Calculated properties

CuZrP2 (P4/nmm), (100) surface, 3.6 Å film
functional: PBEsol
remark: doubtful
density of states within about 0.2 eV of the Fermi level: 0.559 states/eV per atom

tetragonal V4Ru4Ni5 (100) (No. 87), 4.6 Å thick
functional: LDA
density of states within about 0.2 eV of the Fermi level: 1.028 states/eV per atom